Calculated properties

Q: What does ωB97M-V//ωB97X-D3(BJ) give for gaseous SnF2Cl (name: chlorodifluorotin)?
A: The Sn 5s AO contribution to the ionized MO (vertical ionization) is 36 %, the Sn 5p AO contribution to the ionized MO (vertical ionization) is 22 %, the Cl 3p AO contribution to the ionized MO (vertical ionization) is 20 %, the F 2p AO contribution to the ionized MO (vertical ionization) is 18 %, the residual weight of the vertically ionized orbital after projecting out the occupied free-atom shells is 4 % and the RMS radius of the orbital vacated by vertical ionization is 1.9 Å.

Task: estimate the ωB97M-V//ωB97X-D3(BJ) result for gaseous SnF2Br (name: bromodifluorotin).
Answer: Sn 5s AO contribution to the ionized MO (vertical ionization) 33 %, Br 4p AO contribution to the ionized MO (vertical ionization) 24 %, Sn 5p AO contribution to the ionized MO (vertical ionization) 22 %, F 2p AO contribution to the ionized MO (vertical ionization) 16 %, residual weight of the vertically ionized orbital after projecting out the occupied free-atom shells 4 % and RMS radius of the orbital vacated by vertical ionization 2.0 Å